According to PET-MAD-S 1.6 (machine-learned potential), BaCuGe (#194) has an atomic volume of 25.9 A^3/atom. According to GGA-PBEsol, ZnIr2Sn2 (#164) has a density of states within about 0.2 eV of the Fermi energy of 0.419 states/eV per atom, a G_Hill of 55.86 GPa, an E_VRH of 150.0 GPa, a stiffness matrix element C11 of 217.6 GPa, a stiffness matrix element C12 of 129.0 GPa and a stiffness matrix element C13 of 116.4 GPa. At the mBEEF level, SnGe4C (#119) (at 3 GPa) shows a density of states within about 0.2 eV of the Fermi energy of 0.164 states/eV per atom. At the r2SCAN meta-GGA level, NbAg4 (#87) shows a D_calc of 10.09 g/cm³, an average distance from each atom to its closest neighbor of 2.860 Å, an a-axis lattice constant of 6.415 Å, a lattice parameter c of 4.193 Å and a mean bond length at the Ag site for 12-fold coordination of 2.902 Å. At the r2SCAN meta-GGA level, WNb3C3 (#160) shows a D_calc of 9.759 g/cm³, an average distance from each atom to its closest neighbor of 2.177 Å, an a-axis lattice constant of 3.111 Å, a lattice parameter c of 30.37 Å and an average nearest-neighbor distance at the 3-coordinate W site of 2.092 Å. According to DFT-LDA, Mg4RhNi (#123) has an E_f of -0.25 eV per atom. At the GGA-PBEsol level, Li2InAlS4 (#121) shows an E_f of -1.12 eV per atom. According to rSCAN, fluorite-type LuH2 (+1.5% shear strain between [001] and [110]) has a density of states within about 0.2 eV of the Fermi energy of 0.181 states/eV per atom, a mean magnitude of the group velocity on the Fermi surface of 7.692 10⁵ m/s, a ΔE vs. the undeformed cell of 0.625 meV atom⁻¹ and a shear stress σ_s of 1.276 GPa. According to HSE06 hybrid DFT, Li3AgTe (P63/m) has a min. optical phonon freq. at Γ (imag. as negative) of -65.69 cm^-1. According to r2SCAN meta-GGA, SrPb3S4 (#166) (-1% uniaxial strain along [1-100]) has a min. optical phonon freq. at Γ (imag. as negative) of 33.02 cm^-1. According to r2SCAN meta-GGA, Nb4CN3 (#164) has an a-axis lattice constant of 3.000 Å, a lattice parameter c of 11.06 Å, a D_calc of 8.197 g/cm³ and an average distance from each atom to its closest neighbor of 2.198 Å. According to PET-MAD-S 1.6 (machine-learned potential), K4HClBr2 (P2/m) (+1.5% biaxial strain in the (001) plane) has an atomic volume of 32.4 A^3/atom.